First-principles data

TiBe8Sn7As16(211) [#82] | r2SCAN | surface energy per unit area: 0.91 J/m^2
ZrNb2(110) [#139] | r2SCAN | surface energy per unit area: 1.90 J/m^2
ZrPtAl [P-62m], (11-20) surface | r2SCAN | surface energy per unit area: 1.93 J/m^2
LaMg2Ni9(11-23) [#166] | r2SCAN | surface energy per unit area: 1.85 J/m^2
RhSbAs(11-1) [#14] | r²SCAN+rVV10 | surface energy per unit area: 1.51 J/m^2
CaCu5-type LaNi5(20-21) [#191] | r2SCAN | surface energy per unit area: 1.85 J/m^2
BiMg2O4 [Fd-3m], (331) surface | r2SCAN | surface energy per unit area: 1.07 J/m^2
Ca5Ga2As6 [Pbam], (110) surface | r²SCAN+rVV10 (remark: may be polar) | surface energy per unit area: 0.92 J/m^2
Th5PSe4(001) [#139] | r2SCAN | surface energy per unit area: 0.65 J/m^2
Nb5Se8(100) [#12] | r²SCAN+rVV10 | surface energy per unit area: 0.22 J/m^2
SmCuAl3(110) [#107] | r2SCAN | surface energy per unit area: 1.52 J/m^2
MnSi2Te4 [R-3m], (0001) surface | r²SCAN+rVV10 | surface energy per unit area: 0.17 J/m^2